Computed values

Measurements on VO2 (P21/c) find a work function of 4.81 eV. At the DFT-r2SCAN level, the (100) surface of VO2 (C2) shows a work function of 5.2 eV.
According to HSE06+D3, Mg2Ga2Te5 (P-3m1) has a mean lattice thermal conductivity with one isotope of each element at 300 K by the Boltzmann equation in HSE06 of 3.25 W/(m K) and a share of the lattice thermal conductivity in HSE06 at 300 K that is left in grains of 50 nm of 62 %.